C12H8Ca2O6 (P21/c) | HSE | computed band gap 3.46 eV
Al2VO5 (Cmcm) | HSE | computed least direct gap 2.26 eV
Sn2BiAs (R-3m) | r2SCAN+rVV10 | band centre from the Fermi level (filled shells, Bi 6p) -2.75 eV | electrons per atom (filled shells, As 4s) 1.7 | band centre from the Fermi level (filled shells, As 4s) -10.85 eV | electrons per atom (filled shells, As 4p) 3.5 | band centre from the Fermi level (filled shells, As 4p) -3.37 eV
Sc3ZrTi (Amm2) | r²SCAN | site moments (Zr) 0.18 μB | site moments (Ti) -0.66 μB
Co2AlSi (Fm-3m) | r²SCAN | magnetisation 0.33 T | spin polarisation at Fermi level 56 %
Ca8AgIn2 (C2/m) | r²SCAN | bulk modulus 26 GPa
C3H8MnN2O6 (Pna21) | r2SCAN+U+rVV10 | mean spins with what they induce (Mn) 5 μB
NbW2 (Fmmm) | r²SCAN | mean Bader charge (Nb) 0.51 e | mean Bader charge (W) -0.25 e